Within r²SCAN+U, NaNi2SbO6 [C2/m] is found to have a mass density of 4.67 g/cm3 and a formation energy with respect to competing phases of 90 meV per atom.

hexagonal Zr3FeSb5 [No. 193] was studied in r2SCAN, where its total magnetic moment per atom equals 0.00 μ_B/atom.

PbAu2S2 [P41212] was studied in r²SCAN with spin-orbit coupling, where its r²SCAN band gap including spin–orbit coupling equals 1.40 eV.

orthorhombic Rb2CuInCl6 [No. 63] was studied in HSE06, where its calculated E_g^dir equals 0.51 eV.

CaGa2O4 [Fd-3m] was studied in r²SCAN+rVV10, where its ΔE_f equals -2.42 eV/atom.

hexagonal TiWFe2B2 [No. 189] (no spin) was studied in r2SCAN, where its elastic shear modulus equals 172 GPa and its E equals 428 GPa.

Within PBE, tetragonal Hf2Pd2In [No. 127] is found to have a V/N of 19.4 Å³ per atom.

orthorhombic B4O5F2 [No. 33] was studied in r2SCAN, where its mass density equals 2.87 g/cm3, its formation energy with respect to competing phases equals 36 meV per atom and its atomization energy per atom equals 6.32 eV/atom.

tetragonal FeMoO4Br [No. 129] was studied in r²SCAN+U+rVV10, where its largest atomic magnetic moment equals 3.89 μB, its μ_0M equals 0.00 T and its energy change from FM to the most stable non-FM ordering equals -24 meV per magnetic atom.

hexagonal FeScO3 [No. 185] was studied in r²SCAN+U, where its net magnetization after relaxing the spin orientations equals 0.00 T and its m_net per magnetic atom (spins free to rotate) equals 0.00 μB.

orthorhombic CaZrTiO5 [No. 31] was studied in r2SCAN, where its compression modulus equals 38 GPa.

Within r²SCAN+rVV10, tetragonal rubidium niobate (RbNbO3) [No. 100] is found to have an elastic shear modulus of 36 GPa and an E of 97 GPa.

Ni3Pt [Pnma] was studied in r2SCAN, where its ΔE_f equals -0.06 eV/atom.

tetragonal Rb2PdI4 [No. 123] was studied in r²SCAN+rVV10, where its calculated band-gap energy equals 1.05 eV.

Cs2BiInCl6 [Fm-3m] was studied in HSE06, where its calculated E_g^dir equals 1.29 eV.

Within r2SCAN, trigonal LuScBe2Ga2 [No. 156] is found to have a ΔE_f of -0.50 eV/atom.